Compound, Space group, Case, Functional, Remark, Result
4H-SiC, P63mc, "Be on Si's site next to Be on Si's site, in its lowest form at each charge", HSE, not checked against measurements, "lowest principal elastic dipole moment at charge 0 (positive sign: defect expands the lattice) -6.9 eV; intermediate eigenvalue of the elastic dipole tensor in charge state 0 (positive for lattice expansion) -1.2 eV; P_1 in the 0 charge state (elastic dipole principal values ordered P_1 ≥ P_2 ≥ P_3, positive for dilatation of the crystal) 5.9 eV"
α-AlF3(01-12) decorated with a single added AlF3 unit, -, "ligand transfer F* + Zn(acac)2 → acac* + ZnF(acac), which hands acac to the added Al atom (originally bonded to 5 F), 1.92 nm² surface cell", r2SCAN+rVV10, not checked against measurements, "adsorption energy of the unreacted molecule (negative = exothermic) -2.23 eV; ΔE_rxn (separated reactants → separated products, lowest-energy surface configuration found) -0.24 eV"
amorphous In-Ga-Zn oxide (In:Ga:Zn = 1:3:6), -, "Zn atom (bonded to 4 O; 3.13 Å from the defect) at an O vacancy (charge +2; the missing O was bonded to 3 In and 1 Zn; nearest metals Zn at 2.4 Å, In at 2.4 Å, In at 2.5 Å, In at 2.7 Å and In at 2.9 Å)", LAK on r2SCAN geometries, such values missed their lab check; a learned potential made the glass; includes a lasting rearrangement of the glass, ⁶⁷Zn quadrupolar coupling constant C_Q 26.0 MHz
perovskite BaTiO3 with 1 Zn for Ba in 8 formula units, -, "stress-free, space group P4mm, pseudocubic axes a ≤ b ≤ c", PBEsol on r2SCAN+rVV10 geometries, this method missed its lab check, ion-clamped dielectric constant in the a direction 6.08; high-frequency dielectric constant along b 6.08; cc component of the high-frequency dielectric tensor ε_∞ 5.30
bare TiN(100) surface, -, "ordered monolayer of the alcohol C12H26O (R-OH → RO* + ½ H2, R = dodecyl), 3.74 molecules/nm², 1 per cell", r2SCAN+rVV10 on rev-vdW-DF2 geometries, this kind of calculation missed its lab check; such changes were mostly too negative, change in work function after coating (Δφ) 0.16 eV
rutile TiO2, "P42/mnm, No. 136", "Ta replacing Ti (TaTi), spin magnetic moments of 0 and 1 μB in charge states +1 and 0, respectively", HSE, "depends on the cell's size; the host also self-traps holes; such barriers missed their lab check, and real ones can be far lower", classical hole capture barrier at charge 0 from the configuration coordinate diagram 1.42 eV; Marcus barrier height for hole trapping at the defect with charge 0 2.10 eV
baddeleyite-type HfO2, -, "Ta–Mg defect pair (TaHf–MgHf), 0 charge state, S = 1/2, symmetry close to C1", PBEsol on HSE06 geometries, this charge is never the stable one, integrated spin density summed over all Hf sites -0.03 electrons; integrated spin density summed over all Mg sites 0.00 electrons; integrated spin density summed over all O sites 1.04 electrons; integrated spin density summed over all Ta sites 0.00 electrons
gas-phase dissociation NbO(OH)(OiPr)2 → NbO(OH)(OiPr) + OiPr, -, -, r2SCAN-D4//ωB97X-D3(BJ), not checked against measurements, bond dissociation energy D_0 4.62 eV
an interstitial N2 molecule in amorphous Ga-Zn oxide (Ga:Zn = 1:1), -, "at a site beside a void where it rests at charge 0 as an N2 molecule, with N bonded to Zn at 2.42 Å, and N bonded to no metal, Fermi level at the conduction band minimum, against N2 gas", DD-PBE0, a learned potential made the glass; not checked against measurements; without dispersion; one site in one model, "defect formation energy, q = 0 0.91 eV"
O vacancy near the SiO2/4H-SiC(1-100) interface, -, "distance to interface 1 = 2.0 Å, in a-SiO2, Si coordination number 2", r²SCAN, one site in one model; one charge is only metastable; a nearby site is lower; a lower state of another sort isn't counted; the same calculation in HSE06 missed its lab check, Fermi level above the 4H-SiC VBM at which charge states +2 and 0 have equal formation energy -0.81 eV
RC for the gas-phase protolysis Ti(CH3CH(CH3)O)4 + N2H4 → Ti(CH3CH(CH3)O)3(NH2NH) + CH3CH(CH3)OH, -, spin-zero state, ωB97X-D3(BJ), -, "S_rel (298 K, 1 bar, separated reactants as zero) -169.6 J/(mol K); Hirshfeld partial charge summed over the first reactant's atoms -0.18 e"
a-In-Zn-O (cation ratio In:Zn = 2:1), -, "In atom (bonded to 6 O; 3.43 Å from the defect) at an O vacancy holding one H (charge +1; as H on metal; the missing O was bonded to 4 In; nearest metals In at 2.1 Å, In at 2.2 Å, In at 2.4 Å, In at 2.8 Å and Zn at 3.7 Å)", HSE06 on r2SCAN geometries, "such values missed their lab check, which had only other elements; a learned potential made the glass; the structure isn't a minimum in HSE06", ¹¹⁵In C_Q -254 MHz
amorphous InGaZnO_x (In/Ga/Zn molar ratio 2/1/2), -, "O atom (bonded to 1 Ga and 2 Zn; 3.48 Å from the defect) at an O vacancy with one H 3.5 Å away (charge -1; as H on metal; the missing O was bonded to 1 In, 1 Ga and 1 Zn; the metals nearest to the vacant site are Zn at 1.7 Å, In at 1.9 Å, In at 2.4 Å, Zn at 3.3 Å and In at 3.4 Å)", LAK on r2SCAN geometries, "such values missed their lab check; a learned potential made the glass; it may ionize in a larger cell; metals trap two of the electrons, and in HSE06 such forms are almost never as stable as charge +1", ¹⁷O C_Q 4.20 MHz
Hf0.5Zr0.5O2/SiO2/(001) Si heterostructure, -, "O atom (bonded to 1 Si at 1.65 Å, 1 Hf at 2.12 Å and 1 Zr at 2.43 Å; 4.7 Å from the defect's centre; 0.8 Å into the amorphous SiO2 from the SiO2/Hf0.5Zr0.5O2 interface nearest the channel's lower face) at interstitial H (charge +1; 1.2 Å into the amorphous SiO2 from the SiO2/Hf0.5Zr0.5O2 interface nearest the channel's lower face) in a stack", PBEsol ΔSCF on HSE06 geometries, atoms' shifts narrowly missed their lab check; one small model of the interface; a final state kept from drawing electrons into an empty level, "E_B(O 1s, with defect) − E_B(O 1s, same atom without defect) 0.19 eV; contribution of initial-state effects to the oxygen 1s XPS shift compared with the same atom without the defect 0.17 eV; final-state relaxation contribution to the O 1s BE shift vs. the same atom with no defect 0.02 eV"
AlNi, "Pm-3m, No. 221", "Sc diffusion by exchange with a vacancy, replacing nickel, with a nickel-site vacancy as its partner", RPBE on r2SCAN geometries, not checked against measurements; an upper bound; activation energies built on it missed their lab check, migration barrier in all three dimensions 2.45 eV; energy of the highest solute–vacancy exchange transition state above the lowest-energy solute–vacancy pair 0.95 eV
InGaZnO4 in a low-density amorphous state at 4.75 g/cm³, -, O atom (of those within 4 Å) whose 1s level changes most at an O vacancy (charge 0), LAK with a full core hole on r2SCAN geometries, such values missed their lab check; a learned potential made the glass; some sites aren't minima in HSE06; some sites include a lasting rearrangement of the glass, "site-averaged O K-edge XANES onset energy (32 sites, 0.25 Mb cross-section criterion, 1 eV broadening, energy scale aligned with the measured ZnO peak) 531.29 eV; min E_onset of the O K edge (32 sites, σ_abs = 0.25 Mb, broadening 1 eV, aligned to exp. ZnO peak) 530.21 eV; maximum O K-edge absorption onset over 32 sites (cross-section threshold 0.25 Mb, 1 eV broadening, calibrated to the measured ZnO peak) 532.47 eV; 1σ scatter of the O K-edge XAS onset over 32 sites 0.48 eV; average O K-edge NEXAFS onset energy (5 sites each bonded to 2 In and 1 Ga, 0.25 Mb cross-section criterion, 1 eV broadening, aligned using the experimental ZnO peak) 531.50 eV; average O K-edge NEXAFS onset energy (5 sites each bonded to 2 In and 1 Zn, 0.25 Mb cross-section criterion, 1 eV broadening, aligned using the experimental ZnO peak) 530.86 eV"